Calculated properties

formula  space group  case  experimental value  functional  calculated bandgap energy [eV]
triclinic Ag2Zn2AlGaTe6  P1  -  -  HSE06  1.11
tetragonal AgZn2GaS4 (100)  I-42m  d_slab = 13.7 Å  -  HSE06  2.30
Al2Se3  I41md  -  Al2Se3 (α): band gap = 3.1 eV  PBEsol  2.38
tetragonal AuAg2In (100)  I-4m2  d_slab = 6.3 Å  -  HISS  0.00
CuSn2  -  (001) film, about 12 Å thick, with Sb for the outermost Sn  -  HSE06  0.00
In4Al2P2SbAs3  Pm  -  -  TPSSh  0.60
tetragonal AcZnAsO (101)  P4/nmm  d_slab = 11.3 Å  -  PBEsol  0.73
rhombohedral Ir2CuAl4 (10-11)  R-3m  d_slab = 10.8 Å  -  HISS+SOC  0.00